Task: estimate the DFT (PBEsol) result for Ti substituting for Al at the coincidence interface of Al3Sc(111) with Ti(0001) (one impurity atom per 0.87 nm², near-coincidence match of 1:4 surface cells, in-plane rotation 0°, misfit accommodated by straining the titanium -1.6% and -1.6%) (remark: not checked against measurements; an idealized interface, with no sites tried inside the Ti).
Answer: min E_seg vs. substitutional solute in bulk Al3Sc (E_seg < 0: segregation favored) -0.04 eV

Q: What does DFT (PBEsol) give for Ni at an Al site of the [1-10] Σ3 (112) symmetric tilt grain boundary in ordered L1_2 Al3Sc (one solute per 1.64 nm² of boundary area) (remark: not checked against measurements)?
A: The min E_seg vs. substitutional solute in bulk Al3Sc (E_seg < 0: segregation favored) is -0.21 eV.